Zr₂TiN₃ (space group Immm) was studied in hybrid DFT (HSE06), where its electronic DOS in a window of about ±0.2 eV centered on the Fermi energy equals 0.319 states/eV per atom.

Within r²SCAN+D3(BJ), TaVPt₆ (space group Cmmm) (+0.8% biaxial strain parallel to (001)) is found to have an electronic DOS in a window of about ±0.2 eV centered on the Fermi energy of 0.555 states/eV per atom, a spin polarization around the Fermi energy of 28.64 %, a maximum local spin moment of 1.505 μB, an elastic strain energy of 3.182 meV/atom and an average in-plane stress (σxx + σyy)/2 (tensile > 0) of 4.191 GPa.

Within DFT (r2SCAN), AuAg (space group P6̄m2) is found to have an electronic DOS in a window of about ±0.2 eV centered on the Fermi energy of 0.227 states/eV per atom and a Fermi velocity averaged over the Fermi surface of 12.75 10⁵ m/s.

Within DFT (PBEsol), NbRh3Al2 (space group P4/mmm) (on the lattice of NbRh3Ga2) is found to have an electronic DOS in a window of about ±0.2 eV centered on the Fermi energy of 0.341 states/eV per atom.

Within r²SCAN+SOC, HfTiMoCu (space group P4mm) is found to have an electronic DOS in a window of about ±0.2 eV centered on the Fermi energy of 0.884 states/eV per atom and a Fermi velocity averaged over the Fermi surface of 3.540 10⁵ m/s.

ordered ScTe₀.₅Se₀.₅ (space group P6̄m2) was studied in DFT (r2SCAN), where its electronic DOS in a window of about ±0.2 eV centered on the Fermi energy equals 0.666 states/eV per atom, its Fermi velocity averaged over the Fermi surface equals 2.878 10⁵ m/s, its directionally averaged bare plasma frequency equals 2.785 eV, its ab-plane unscreened plasma frequency equals 2.642 eV, its bare c-axis plasma frequency ωp,c equals 3.053 eV and its mean ρ0 × λ over crystal directions equals 23.36 10⁻¹⁶ Ω m².

Within hybrid DFT (HSE06), Sc3Cu2Zn (space group P4/mmm) is found to have an electronic DOS in a window of about ±0.2 eV centered on the Fermi energy of 0.504 states/eV per atom.

Within optB86b-vdW, RePt3 (space group I4/mmm) is found to have an electronic DOS in a window of about ±0.2 eV centered on the Fermi energy of 0.685 states/eV per atom and a Fermi velocity averaged over the Fermi surface of 5.033 10⁵ m/s.

Hf4CoPd (space group P4/mmm) was studied in r²SCAN+SOC, where its electronic DOS in a window of about ±0.2 eV centered on the Fermi energy equals 0.724 states/eV per atom, its maximum local spin moment equals 1.267 μB and its largest absolute orbital contribution to an atom's magnetic moment equals 0.057 μB.

alpha-TiAu (under +3.38% shear between [110] and [001]) was studied in hybrid DFT (HSE06), where its electronic DOS in a window of about ±0.2 eV centered on the Fermi energy equals 0.378 states/eV per atom, its Fermi velocity averaged over the Fermi surface equals 5.625 10⁵ m/s, its elastic strain energy equals 5.897 meV/atom and its τ equals 3.444 GPa.

TiMo₅Si₄ (space group P4/mmm) was studied in r²SCAN+D3(BJ)-ATM, where its electronic DOS in a window of about ±0.2 eV centered on the Fermi energy equals 0.805 states/eV per atom.

Within DFT-LDA, Al4Pb (space group I4/m) is found to have an electronic DOS in a window of about ±0.2 eV centered on the Fermi energy of 0.450 states/eV per atom.

SrAgZn (space group P4/nmm) (at the lattice parameters of SrPtZn) was studied in optB88-vdW, where its electronic DOS in a window of about ±0.2 eV centered on the Fermi energy equals 0.559 states/eV per atom.

Ti₂RuZn (space group P4/mmm) (under uniaxial strain of -1% in the [001] direction) was studied in SCAN, where its electronic DOS in a window of about ±0.2 eV centered on the Fermi energy equals 0.381 states/eV per atom and its Fermi velocity averaged over the Fermi surface equals 3.289 10⁵ m/s.

LaYPt2 (space group Amm2) was studied in HISS, where its electronic DOS in a window of about ±0.2 eV centered on the Fermi energy equals 0.553 states/eV per atom and its Fermi velocity averaged over the Fermi surface equals 5.499 10⁵ m/s.

Y₂Ni₂Ga (space group Immm) (-1.5% biaxial strain parallel to (001)) was studied in DFT-LDA, where its electronic DOS in a window of about ±0.2 eV centered on the Fermi energy equals 0.737 states/eV per atom, its elastic strain energy equals 4.159 meV/atom and its average in-plane stress (σxx + σyy)/2 (tensile > 0) equals -2.416 GPa.

Within hybrid DFT (HSE06), Ru₄RhAl₅ (space group P4/mmm) is found to have an electronic DOS in a window of about ±0.2 eV centered on the Fermi energy of 0.512 states/eV per atom.

WRuNi₂ (space group P4/mmm) was studied in DFT (r2SCAN), where its electronic DOS in a window of about ±0.2 eV centered on the Fermi energy equals 0.674 states/eV per atom, its directionally averaged bare plasma frequency equals 4.314 eV, its ab-plane unscreened plasma frequency equals 4.237 eV, its bare c-axis plasma frequency ωp,c equals 4.466 eV, its mean ρ0 × λ over crystal directions equals 11.13 10⁻¹⁶ Ω m² and its basal-plane ρλ equals 10.60 10⁻¹⁶ Ω m².

AgCu₂Al₂ (space group P3m1) was studied in DFT (r2SCAN), where its electronic DOS in a window of about ±0.2 eV centered on the Fermi energy equals 0.234 states/eV per atom.

Within DFT (PBEsol), MoPt₂Ag (space group P4/mmm) is found to have an electronic DOS in a window of about ±0.2 eV centered on the Fermi energy of 0.540 states/eV per atom, a Fermi velocity averaged over the Fermi surface of 5.274 10⁵ m/s, an isotropic shear modulus μ (Hill approximation) of 95.90 GPa, a polycrystalline Young's modulus (Hill) of 251.7 GPa, a single-crystal elastic constant C11 of 408.2 GPa and a single-crystal elastic constant C12 of 105.9 GPa.

Ti₃InB₄ (space group Pmmm) was studied in r²SCAN+SOC, where its electronic DOS in a window of about ±0.2 eV centered on the Fermi energy equals 0.384 states/eV per atom.

BaCd₂AgSi (space group I4mm) was studied in DFT (PBEsol), where its electronic DOS in a window of about ±0.2 eV centered on the Fermi energy equals 0.366 states/eV per atom, its isotropic shear modulus μ (Hill approximation) equals 29.53 GPa, its polycrystalline Young's modulus (Hill) equals 76.00 GPa, its single-crystal elastic constant C11 equals 103.8 GPa, its single-crystal elastic constant C12 equals 23.15 GPa and its single-crystal elastic constant C13 equals 46.90 GPa.

Within DFT-LDA, In₄NP₂As (space group R3m) (under an applied pressure of 8 GPa) is found to have an electronic DOS in a window of about ±0.2 eV centered on the Fermi energy of 0.081 states/eV per atom.

NbCoMo₄ (space group Cmm2) (at the lattice parameters of NbWMo₄) was studied in hybrid DFT (HSE06), where its electronic DOS in a window of about ±0.2 eV centered on the Fermi energy equals 0.498 states/eV per atom, its spin polarization around the Fermi energy equals -0.73 % and its maximum local spin moment equals 2.205 μB.